DFT results

Within PBE+D3(BJ), Mo1 S8 V2 W1 (space group Pmm2, orthorhombic) ((010) biaxial strain, ε = -1.6%) (remark: doubtful) is found to have an average DOS within approximately ±0.4 eV of the Fermi level of 0.462 states/eV per atom.
Within DFT-LDA, Al2 Ga3 Mn5 (space group C2/m, monoclinic) (ferromagnetically ordered) is found to have an average DOS within approximately ±0.4 eV of the Fermi level of 0.562 states/eV per atom, a degree of spin polarisation around E_F of -36.44 % and a highest spin magnetic moment among all atomic sites of 2.746 μB.
Within DFT (PBE), Al2 Be2 Ni1 Zn1 (space group Pm, monoclinic) is found to have an average DOS within approximately ±0.4 eV of the Fermi level of 0.327 states/eV per atom.
Nb1 Se8 Ta1 W2 (space group Pmm2, orthorhombic) ((010) biaxial strain, ε = -2.4%) was studied in PBE+D3(BJ), where its average DOS within approximately ±0.4 eV of the Fermi level equals 0.403 states/eV per atom, its strain energy equals 17.16 meV per atom and its mean biaxial stress (tension positive) equals -5.609 GPa.
β-copper(II) pyrophosphate (at 6 GPa) was studied in DFT (PBEsol), where its average DOS within approximately ±0.4 eV of the Fermi level equals 0.208 states/eV per atom, its degree of spin polarisation around E_F equals -41.22 % and its highest spin magnetic moment among all atomic sites equals 0.622 μB.
As1 Cl1 Cu2 (space group P-6m2, hexagonal) (at 8 GPa) was studied in PBE+D3, where its average DOS within approximately ±0.4 eV of the Fermi level equals 0.261 states/eV per atom.
V5B2Si (space group I4/mcm) (-0.8% biaxial strain in the (100) plane) was studied in DFT (PBEsol), where its average DOS within approximately ±0.4 eV of the Fermi level equals 0.466 states/eV per atom, its strain energy equals 2.417 meV per atom and its mean biaxial stress (tension positive) equals -4.481 GPa.
Nb3 Te4 (space group P63/m, hexagonal) (-3% axial strain in the [1-100] direction) was studied in WC, where its average DOS within approximately ±0.4 eV of the Fermi level equals 0.452 states/eV per atom.
Within DFT-LDA, HfNbGe2O8 (space group I-4m2) (remark: doubtful) is found to have an average DOS within approximately ±0.4 eV of the Fermi level of 0.301 states/eV per atom.
Within DFT (PBEsol), Os2 Ti1 (space group P63/mmc, hexagonal) is found to have an average DOS within approximately ±0.4 eV of the Fermi level of 0.993 states/eV per atom.
Within DFT (PBE), N6 Nb5 (space group P63/mcm, hexagonal) (remark: doubtful) is found to have an average DOS within approximately ±0.4 eV of the Fermi level of 0.293 states/eV per atom.
Within DFT (PBEsol), ZrTiSi4 (space group P2/c) is found to have an average DOS within approximately ±0.4 eV of the Fermi level of 0.360 states/eV per atom.